First-principles data

optB88-vdW//rev-vdW-DF2 gives the reaction SiH2* → SiH* + H* on Ir(100) (remark: the same calculation in rev-vdW-DF2 missed its lab check; no saddle was found on the path) an energy of the proposed path's top above the adsorbed reactant of 0.00 eV.

r²SCAN+rVV10//rev-vdW-DF2 gives the reaction Co(Me-amd)2* → Co(Me-amd)* + Me-amd* on Co/Si-terminated CoSi(100) precovered with 6.4 Cl per nm² (1.56 nm² cell, Me-amd: N,N'-dimethylacetamidinate) (remark: the same calculation in rev-vdW-DF2 missed its lab check on clean surfaces' barriers; the energy of spin polarization is rev-vdW-DF2's; the barrier may be far too high, as the path may not begin at the reactant's lowest pose; no saddle, and the path may rise further; the slab's lower magnetic state isn't used; may be bound too weakly, as this method favours another spin; DFT didn't follow the whole path) an energy of the proposed path's top above the adsorbed reactant of 0.60 eV.

rev-vdW-DF2 gives ligand loss from Mo(N(CH₃)₂)4* to give Mo(N(CH₃)₂)3* and N(CH₃)₂* on silicon-terminated Mo₅Si₃(110) (remark: this method missed its lab check; the barrier may be far too high, as the top wasn't joined to the reactant; no saddle, as the path falls straight to the products) an energy of the proposed path's top above the adsorbed reactant of 0.27 eV and an energy of the proposed path's top relative to the gas-phase reactant of -2.21 eV.

RPBE//rev-vdW-DF2 gives the reaction Al(CH3)2Cl* → Al(CH3)Cl* + CH3* on Al-terminated Al3Ti(110) precovered with 3.6 CH3CH(CH3)O per nm² (1.4 nm² cell) (remark: the layer rearranges into a higher form than its reference, and a lower one may exist; an adsorbed state may be short-lived; no saddle, and the path may rise further; the reactant is unbound in this method, so this means little) an energy of the proposed path's top above the adsorbed reactant of 0.84 eV.

optB88-vdW//rev-vdW-DF2 predicts that the reaction Rh(acac)(cod)* → Rh(cod)* + acac* on Rh(211) precovered with 7.3 CO per nm² (1.78 nm² cell, acac: acetylacetonate, cod: 1,5-cyclooctadiene) (remark: the same calculation in rev-vdW-DF2 missed its lab check on clean surfaces' barriers; no saddle, and the path may rise further) has an energy of the proposed path's top above the adsorbed reactant of 0.58 eV and an energy of the proposed path's top relative to the gas-phase reactant of -1.64 eV.

RPBE//rev-vdW-DF2 gives the Mo₃Si(110) surface reaction MoF₄* → MoF₃* + F* (Si-terminated slab, 17.7 at./nm² of preadsorbed Si) (slab cell with a surface area of 1.35 nm²) (remark: the surface itself rearranges; the search may have missed a lower arrangement of the layer; no saddle, as the path falls straight to the products; the top lies below the separated reactants or products) an energy of the proposed path's top above the adsorbed reactant of -0.11 eV.

rev-vdW-DF2 gives the elementary step HCO* → CH* + O* on the Si-terminated ZrSi₂(021) surface, axes c < a < b (remark: this method missed its lab check; no saddle was found on the path) an energy of the proposed path's top above the adsorbed reactant of 0.55 eV.

r²SCAN+rVV10//rev-vdW-DF2 predicts that the decomposition of HI* to H* and I* on the (10-12) surface of NbSi₂, Si-terminated and precovered with 9.8 Si per nm² (slab cell with a surface area of 1.53 nm²) (remark: the same calculation in rev-vdW-DF2 missed its lab check on clean surfaces' barriers; an adsorbed state may be short-lived; no saddle, as the path falls straight to the products; the top lies below the separated reactants or products) has an energy of the proposed path's top above the adsorbed reactant of -0.09 eV.

optB88-vdW//rev-vdW-DF2 predicts that Si₃H₈* → SiH₃SiHSiH₃* + H* on Ni/Si-terminated NiSi(111) with 0.6 iPr-dad per nm² (1.54 nm² cell, iPr-dad: 1,4-diisopropyl-1,4-diazabutadiene) (remark: the same calculation in rev-vdW-DF2 missed its lab check on clean surfaces' barriers; an adsorbed state may be short-lived; getting through the layer probably has a higher barrier; no saddle, as the path falls straight to the products) has an energy of the proposed path's top above the adsorbed reactant of 0.15 eV.

optB88-vdW//rev-vdW-DF2 predicts that the SiH₃CH₃* → SiH₂CH₃* + H* step on Si-terminated CoSi₂(111) at a CH₂CHCH₂ precoverage of 6.3 nm⁻² (slab cell with a surface area of 1.12 nm²) (remark: the same calculation in rev-vdW-DF2 missed its lab check on clean surfaces' barriers; the surface itself rearranges; the search may have missed a lower arrangement of the layer; no saddle was found on the path) has an energy of the proposed path's top above the adsorbed reactant of 2.13 eV and an energy of the proposed path's top relative to the gas-phase reactant of 1.67 eV.

RPBE//rev-vdW-DF2 gives the reaction AlBr2* → AlBr* + Br* on Mo(110) (remark: no saddle, as the path falls straight to the products; the top lies below the separated reactants or products) an energy of the proposed path's top above the adsorbed reactant of -0.08 eV.

r²SCAN+rVV10//rev-vdW-DF2 predicts that AlBrI₃* dissociation to AlBrI₂* + I* on the (110) face of Al-terminated D0₂₃ (ZrAl3-type) ZrAl₃ (remark: the same calculation in rev-vdW-DF2 missed its lab check; no saddle, as the path falls straight to the products) has an energy of the proposed path's top above the adsorbed reactant of 0.22 eV.

RPBE//rev-vdW-DF2 predicts that the TiSi₂(131) surface step SiFI₃(ad) → SiFI₂(ad) + I(ad) (Strukturbericht C54, Si/Ti-terminated, cell edges a < b < c) (remark: an adsorbate has partly split; close to its periodic image, so may depend on the cell's size; it probably has a faster way to split; no saddle, as the path falls straight to the products) has an energy of the proposed path's top above the adsorbed reactant of 0.09 eV.

optB88-vdW//rev-vdW-DF2 gives the dissociation of SiBr₂N(CH₃)₂* into SiBrN(CH₃)₂* and Br* on the Si-terminated HfSi(210) surface (lattice parameters b < c < a) (remark: the same calculation in rev-vdW-DF2 missed its lab check; a bond is so stretched that an adsorbate may be little more than its pieces; no saddle was found on the path) an energy of the proposed path's top above the adsorbed reactant of 0.01 eV.

optB88-vdW//rev-vdW-DF2 predicts that RuCl₄* → RuCl₃* + Cl* on Ru(0001) precovered with 7.9 NH/nm² (slab cell with a surface area of 1.02 nm²) (remark: the same calculation in rev-vdW-DF2 missed its lab check on clean surfaces' barriers; no saddle, and the path may rise further) has an energy of the proposed path's top above the adsorbed reactant of 0.28 eV and an energy of the proposed path's top relative to the gas-phase reactant of -4.39 eV.

optB88-vdW//rev-vdW-DF2 predicts that the splitting of adsorbed dimethyl(cyclopentadienyl)aluminium into methyl(cyclopentadienyl)aluminium and CH₃, all adsorbed, on the mixed Al/Co termination of CoAl(110) (remark: the same calculation in rev-vdW-DF2 missed its lab check; an adsorbate's ring lies on the surface, and has nearly left its metal; no saddle, as the path falls straight to the products; the top lies below the separated reactants or products) has an energy of the proposed path's top above the adsorbed reactant of -0.21 eV.

rev-vdW-DF2 predicts that Al(CH₃CH(CH₂)CH₃)(Cp)(ads) → Al(CH₃CH(CH₂)CH₃)(ads) + Cp(ads) on NiAl(100) (Al termination) (remark: this method missed its lab check; an adsorbate's ring lies on the surface, and has nearly left its metal; no saddle, as the path falls straight to the products) has an energy of the proposed path's top above the adsorbed reactant of 0.25 eV.

optB88-vdW//rev-vdW-DF2 gives the reaction CuI* → Cu* + I* on Al-terminated θ-CuAl2(001) precovered with 19.2 H per nm² (slab cell with a surface area of 1.46 nm²) (remark: the same calculation in rev-vdW-DF2 missed its lab check on clean surfaces' barriers; the layer rearranges into a higher form than its reference, and a lower one may exist; no saddle was found on the path) an energy of the proposed path's top above the adsorbed reactant of 0.68 eV, an energy of the proposed path's top above the separately adsorbed products of 0.66 eV, an energy of the proposed path's top relative to the gas-phase reactant of -2.59 eV and an energy of the proposed path's top less that on the clean surface, both relative to the gas of 0.32 eV.

RPBE//rev-vdW-DF2 predicts that MoP(PF₃)₃* dissociation to Mo(PF₃)₃* and P* on the Mo/N termination of β-Mo₂N(001) (remark: the program warned about an electronic state; no saddle was found on the path) has an energy of the proposed path's top above the adsorbed reactant of 0.42 eV.

RPBE//rev-vdW-DF2 predicts that the reaction Al(CH3)2Cl* → Al(CH3)Cl* + CH3* on Al-terminated RuAl(100) precovered with 1.9 tmm per nm² (1.07 nm² cell, tmm: trimethylenemethane) (remark: the barrier may be too high, as the path starts above the reactants' lowest state; no saddle, and the path may rise further) has an energy of the proposed path's top above the adsorbed reactant of 1.19 eV and an energy of the proposed path's top relative to the gas-phase reactant of 0.68 eV.

rev-vdW-DF2 gives the reaction RhF4* → RhF3* + F* on Al/Rh-terminated RhAl(110) precovered with 7.9 C per nm² (1.01 nm² cell) (remark: this method missed its lab check on clean surfaces' barriers; the surface itself rearranges; the layer rearranges into a lower form than its reference; the layer has a lower arrangement that the search missed; counts from the reactant's rearranged layer; may include a further rebuilding of the surface; the layer is metastable; no saddle was found on the path; further bonds break past the saddle) an energy of the proposed path's top above the adsorbed reactant of 0.00 eV.

rev-vdW-DF2 gives the surface reaction Ta(CH₃O)₅(NH₂)* → Ta(CH₃O)₄(NH₂)* + CH₃O* on the N termination of ε-phase TaN(10-11) (remark: this method missed its lab check; an earlier saddle may be higher; no saddle was found on the path; the top lies below the separated reactants or products) an energy of the proposed path's top above the adsorbed reactant of -0.02 eV.